Within r2SCAN, Ru at an interstitial site in ferroelectric lithium niobate is found to have a QTAIM charge of the Ru atom with the defect in the +6 charge state of 2.28 e and a QTAIM charge of the Ru atom with the defect in the 0 charge state of 0.68 e.
Ru at an interstitial site in ordered Ge0.25Si0.75 in P-4m2 (an ordered alloy) was studied in r2SCAN (remark: may be far off, from a poor partition), where its QTAIM charge of the Ru atom with the defect in the +1 charge state equals -0.32 e and its QTAIM charge of the Ru atom with the defect in the 0 charge state equals -0.35 e.
Within r2SCAN, substitutional Ru on the Ta site in B-tantala is found to have a QTAIM charge of the Ru atom with the defect in the -3 charge state of 1.44 e.
Substitutional Ru on the Ge site in quartz-type germania was studied in r2SCAN (remark: this charge state isn't settled), where its QTAIM charge of the Ru atom with the defect in the 0 charge state equals 1.77 e.
Within r2SCAN, Ru at an interstitial site in polar orthorhombic hafnia in Pca21 is found to have a QTAIM charge of the Ru atom with the defect in the +5 charge state of 1.98 e, a QTAIM charge of the Ru atom with the defect in the +4 charge state of 1.71 e, a QTAIM charge of the Ru atom with the defect in the +3 charge state of 1.37 e, a QTAIM charge of the Ru atom with the defect in the +2 charge state of 1.02 e, a QTAIM charge of the Ru atom with the defect in the 0 charge state of 0.31 e and a QTAIM charge of the Ru atom with the defect in the -2 charge state of -0.41 e.
Substitutional Ru on the B site in zinc blende boron phosphide was studied in r2SCAN, where its QTAIM charge of the Ru atom with the defect in the +1 charge state equals -0.08 e, its QTAIM charge of the Ru atom with the defect in the 0 charge state equals -0.14 e and its QTAIM charge of the Ru atom with the defect in the -1 charge state equals -0.19 e.
Ru on In's site in wurtzite InN in P63mc was studied in r2SCAN, where its QTAIM charge of the Ru atom with the defect in the +3 charge state equals 1.61 e and its QTAIM charge of the Ru atom with the defect in the +2 charge state equals 1.47 e.
Within r2SCAN, substitutional Ru on the Cd site in zinc blende cadmium sulphide in F-43m is found to have a QTAIM charge of the Ru atom with the defect in the +2 charge state of 0.86 e and a QTAIM charge of the Ru atom with the defect in the +1 charge state of 0.80 e.
Ru on Ga's site in GaAl7N8 in Cm (an ordered alloy) was studied in r2SCAN (remark: this charge state isn't settled), where its QTAIM charge of the Ru atom with the defect in the -1 charge state equals 0.80 e.
Within r2SCAN+rVV10, substitutional Ru on the Mo site in 2H-molybdenum diselenide is found to have a QTAIM charge of the Ru atom with the defect in the +2 charge state of 0.35 e, a QTAIM charge of the Ru atom with the defect in the +1 charge state of 0.36 e, a QTAIM charge of the Ru atom with the defect in the 0 charge state of 0.33 e and a QTAIM charge of the Ru atom with the defect in the -1 charge state of 0.35 e.
Ru at an interstitial site in B-niobium(V) oxide in C2/c was studied in r2SCAN, where its QTAIM charge of the Ru atom with the defect in the +6 charge state equals 2.27 e, its QTAIM charge of the Ru atom with the defect in the +5 charge state equals 2.14 e, its QTAIM charge of the Ru atom with the defect in the +4 charge state equals 1.88 e, its QTAIM charge of the Ru atom with the defect in the +3 charge state equals 1.60 e and its QTAIM charge of the Ru atom with the defect in the +2 charge state equals 1.31 e.
Interstitial Ru in ScAl7N8 in Cm (an ordered alloy) was studied in r2SCAN, where its QTAIM charge of the Ru atom with the defect in the +3 charge state equals 0.75 e, its QTAIM charge of the Ru atom with the defect in the +2 charge state equals 0.41 e, its QTAIM charge of the Ru atom with the defect in the +1 charge state equals 0.04 e, its QTAIM charge of the Ru atom with the defect in the 0 charge state equals -0.51 e, its QTAIM charge of the Ru atom with the defect in the -1 charge state equals -1.00 e and its QTAIM charge of the Ru atom with the defect in the -2 charge state equals -1.47 e.
Substitutional Ru on the Al site in 2H-aluminum nitride was studied in r2SCAN, where its QTAIM charge of the Ru atom with the defect in the +3 charge state equals 1.65 e, its QTAIM charge of the Ru atom with the defect in the +2 charge state equals 1.47 e, its QTAIM charge of the Ru atom with the defect in the +1 charge state equals 1.25 e, its QTAIM charge of the Ru atom with the defect in the 0 charge state equals 1.02 e, its QTAIM charge of the Ru atom with the defect in the -2 charge state equals 0.33 e and its QTAIM charge of the Ru atom with the defect in the -3 charge state equals -0.24 e.
Ru at an interstitial site in CuAu-ordered Ga0.5Al0.5As in P-4m2 (an ordered alloy) was studied in r2SCAN, where its QTAIM charge of the Ru atom with the defect in the +2 charge state equals -0.12 e, its QTAIM charge of the Ru atom with the defect in the +1 charge state equals -0.23 e, its QTAIM charge of the Ru atom with the defect in the 0 charge state equals -0.36 e and its QTAIM charge of the Ru atom with the defect in the -2 charge state equals -1.08 e.
Within r2SCAN, Ru at an interstitial site in rhombohedral yttrium oxyfluoride in R-3m is found to have a QTAIM charge of the Ru atom with the defect in the +5 charge state of 1.94 e, a QTAIM charge of the Ru atom with the defect in the +4 charge state of 1.64 e, a QTAIM charge of the Ru atom with the defect in the +3 charge state of 1.32 e, a QTAIM charge of the Ru atom with the defect in the +2 charge state of 0.94 e, a QTAIM charge of the Ru atom with the defect in the +1 charge state of 0.59 e and a QTAIM charge of the Ru atom with the defect in the 0 charge state of 0.21 e.